We ran DFT-PBEsol on Mn4Li12SO11 (Amm2, #38) (biaxially strained by +2% in the (010) plane) (remark: not the ground state) and found that its cell parameter a is 3.632 Å, its b is 12.66 Å, its length of lattice vector c is 13.15 Å, its crystal density is 2.807 g/cm3, its ⟨d_NN⟩ is 1.901 Å and its min. S–1NN distance is 2.224 Å.

We ran DFT-r2SCAN on palladium nickel silicide (PdNi3Si4) (Pm, #6) (uniaxial strain ε = +3.6% along [001]) and found that its density of states within about 0.2 eV of the Fermi energy is 0.306 states/eV per atom, its strain energy per atom is 7.595 meV per atom and its uniaxial stress (+ tensile, − compressive) is 5.131 GPa.

When YSc2InN4 (P1) is calculated with PET-OMat-S (machine-learned potential), the G_H is 110.8 GPa, the modulus of elasticity (Hill average) is 272.4 GPa, the Poisson's ratio (Voigt–Reuss–Hill average) is 0.230, the polycrystalline longitudinal elastic wave velocity v_l is 7.443 km/s, the polycrystalline transverse sound velocity is 4.410 km/s and the Debye temperature Θ_D from the average sound velocity is 622.6 K.

When Cd3HgS3Se (P3m1, #156) (in the unit cell of HgZn3S3Se) is calculated with PBE0@PBE, the calculated direct band gap is 1.941 eV.